Calculated properties

| Compound | Symmetry | System | Theory | Remark | Voltage on addition of one Na atom [V] | Relaxation volume of one Na interstitial [Å^3] |
|---|---|---|---|---|---|---|
| AlO₆Ta₂ | P4₂/mnm, No. 136 | interstitial Na atom (Naᵢ) | r2SCAN | with one Al atom pushed out of its site | -1.75 | 18.5 |
| CSiTi₂ | P6₃/mmc, No. 194 | interstitial Na atom (Naᵢ) | r2SCAN | with one Si atom pushed out of its site | -3.47 | 18.6 |